| Formula | Symmetry | System | Theory | Median heat-carrier MFP [nm] | Median group velocity vg of the heat carriers [km s⁻¹] | Median lifetime of the phonons responsible for heat conduction [ps] |
|---|---|---|---|---|---|---|
| MnSn4Te5 | I4 | at 300 kelvin | r²SCAN+rVV10 | 5.2 | 1.4 | 3.1 |
| HfVSi2O7 | C2 | at 600 kelvin | r²SCAN+U | 26 | 3.4 | 6.2 |